DFT results

Compound	Symmetry	Case	Functional	Result
ordered BeGe0.5Si0.5AsP	#1	-	MACE-MPA-0+D3(BJ) (machine-learned potential)	shear sound speed (polycrystalline) 3.572 km/s; θD from elastic constants 453.9 K
(110) ScTi2Ru3 surface	#123	8.7 Å slab	r2SCAN+SOC	work function 4.37 eV